one H atom captured in an O vacancy in a-InWZnO_x (In:W:Zn = 3:1:2) / HSE06 hybrid DFT (remark: a learned potential made the glass; not checked against measurements; the RPA puts such levels lower in energy; single trapped electrons weren't searched, and may be lower in hybrids; at some sites another trap is over 1 eV lower) / standard deviation of the ε(+1/-1) transition level across defect sites: 0.31 eV / standard deviation among sites of the charge-state transition level (+1/-1), after any energetically downhill hop in either charge state: 0.33 eV
interstitial hydrogen in amorphous tin zinc oxide (Sn:Zn = 1:1) / HISS (remark: a learned potential made the glass; not checked against measurements; some of its traps are shallow in r2SCAN, and may ionise in a larger cell) / standard deviation of the ε(+1/-1) transition level across defect sites: 0.32 eV / standard deviation among sites of the charge-state transition level (+1/-1), after any energetically downhill hop in either charge state: 0.30 eV
interstitial hydrogen in amorphous indium scandium oxide (In:Sc = 5:1) / HSE06 hybrid DFT (remark: a learned potential made the glass; not checked against measurements; the RPA puts such levels lower in energy) / site-to-site spread (1σ) in the (+1/-1) defect level with only the hydride included in charge state -1: 0.17 eV